First-principles data

DFT-r2SCAN predicts that Zr at a Hf site in the (110) twin boundary of the monoclinic HfO2 polymorph (substituting on the most compressed Hf site, charge 0, one solute atom per 1.15 nm²) (remark: not checked against measurements) has a segregation energy from a substitutional site in bulk HfO2 (negative if bound) of 0.00 eV.